Simulation summary

Li2MnN2 (Ibam)
functional: r2SCAN+rVV10
volume per atom: 9.9 Å3/atom